DFT results

orthorhombic HfFeB4 (space group Cmmm), neutral C interstitial (C_i), calculated in a cell of 24 atoms / DFT (r2SCAN) / density of states N(E) averaged over approximately EF ± 0.4 eV: 0.337 states/eV per atom
hexagonal Y2IrAl3 (space group P6_3/mmc) / hybrid DFT (HSE06) / density of states N(E) averaged over approximately EF ± 0.4 eV: 0.289 states/eV per atom
HfTi2Cu4Si4 (space group Imm2) / SOGGA11 / density of states N(E) averaged over approximately EF ± 0.4 eV: 0.528 states/eV per atom
tetragonal Pd20Ag3Au (space group I4/mmm) / hybrid DFT (HSE06) / density of states N(E) averaged over approximately EF ± 0.4 eV: 0.934 states/eV per atom
tetragonal Mg2HfZrRh4 (space group P4/mmm) / rev-vdW-DF2 / density of states N(E) averaged over approximately EF ± 0.4 eV: 0.332 states/eV per atom
tetragonal Ba2TiMoO6 (space group I4/mmm), S incorporated on the O sublattice (S_O), 1 of 18 replaced / r2SCAN+rVV10 / density of states N(E) averaged over approximately EF ± 0.4 eV: 0.359 states/eV per atom
CaC2-type YC2 / HISS / density of states N(E) averaged over approximately EF ± 0.4 eV: 0.210 states/eV per atom
rhombohedral Ge4C (space group R-3m), As incorporated on the Ge sublattice (As_Ge) (site 3 of 4), 1 of 24 replaced / HISS / density of states N(E) averaged over approximately EF ± 0.4 eV: 0.127 states/eV per atom
monoclinic Y4AsP2 (space group P2_1/m), Zr incorporated on the Y sublattice (Zr_Y) (next to 4 P), 1 of 16 replaced / hybrid DFT (HSE06) / density of states N(E) averaged over approximately EF ± 0.4 eV: 0.452 states/eV per atom
monoclinic SrYZn2Ga2 (space group C2/m), Ta incorporated on the Sr sublattice (Ta_Sr), 1 of 4 replaced / r2SCAN+SOC / density of states N(E) averaged over approximately EF ± 0.4 eV: 0.316 states/eV per atom
hexagonal LaIr2Al3 (space group P6/mmm) / HSEsol / density of states N(E) averaged over approximately EF ± 0.4 eV: 0.369 states/eV per atom
cubic Ba2Ir3O9 (space group I23), Co incorporated on the Ir sublattice (Co_Ir), 1 of 6 replaced / r2SCAN+rVV10 / density of states N(E) averaged over approximately EF ± 0.4 eV: 0.404 states/eV per atom / spin polarisation of the electronic states near the Fermi level: -15.03 % / total magnetic moment per cell: 1.988 Bohr magnetons / maximum spin magnetic moment on a single atom: 0.754 Bohr magnetons
trigonal TiMo2RuN4 (space group P-3m1) / r2SCAN+rVV10 / density of states N(E) averaged over approximately EF ± 0.4 eV: 0.600 states/eV per atom
cubic Mg7Au (space group Fm-3m), neutral antisite Au on the Mg sublattice (Au_Mg) (next to 2 Au and 10 Mg), calculated in a cell of 64 atoms / hybrid DFT (HSE06) (remark: doubtful) / density of states N(E) averaged over approximately EF ± 0.4 eV: 0.433 states/eV per atom
hexagonal Ru3Ir (space group P-6m2) / DFT (r2SCAN) / density of states N(E) averaged over approximately EF ± 0.4 eV: 0.808 states/eV per atom
monoclinic PdV2S2Se4 (space group C2/m), neutral antisite Pd on the S sublattice (Pd_S), calculated in a cell of 27 atoms / rVV10 / density of states N(E) averaged over approximately EF ± 0.4 eV: 0.383 states/eV per atom